Computed values

Q: What does DFT-HSE06 give for Ga on Si's site next to Sn on Si's site in diamond cubic Si (space group Fd-3m) (charge 0, spin 1/2, about C3v symmetry, nucleus: Si with 3 Si at 2.34 to 2.36 Å and 1 Ga at 2.36 Å, 3.94 Å from the atom with the most spin, mean of 3 alike) (remark: probably depends on the cell's size; the isotropic part lacks core polarization)?
A: The ²⁹Si principal hyperfine coupling constant (smallest in magnitude) is 4.15 MHz, the ²⁹Si A-tensor principal component of second-largest magnitude is 4.67 MHz and the ²⁹Si HF tensor principal value Aii (largest in magnitude) is -5.58 MHz.